crystal	system	theory	remark	transition level above valence band of amorphous InGa3Zn2O8 (+2/0) [eV]
an O vacancy with added 2 H near the interface of amorphous Al2O3 on amorphous InGa3Zn2O8	1.2 Å into the amorphous Al2O3 from interface 1	HISS	one site in one model; one charge is only metastable; the glass itself may hold the carrier; includes a wider rearrangement of the stack; the same calculation in HSE06 missed its lab check	4.26